low-cristobalite SiO2(101) (single-silanol coverage: 4.9 nm⁻²), band of the antisymmetric deformation of CH3 bonded to O (4 modes per cell) at the reacting site after the step O-Hf(OMe)3* → O-HfH(OMe)2* + H2C=O (earlier: Hf(OMe)4 monomer binds at O-H and loses OMe as MeOH), 1.6 nm² cell / rev-vdW-DF2 (remark: such values missed their lab check in r2SCAN+rVV10; the product may have lower forms) / mean harmonic wavenumber weighted by IR intensity: 1442 1/cm